Calculated properties

We ran HSE06 on an added S atom (bonded to 2 Si at 2.12 to 2.16 Å with an angle of 110°; 0.4 Å into the Si from the interface) at a regular Si-Si bond with added S (charge 0; 0.9 Å into the Si from the interface) in a stack of SiO2/Si(001) system with nitrogen incorporation (remark: one small model of the interface) and found that its ground-state IAO charge of S is -0.40 e.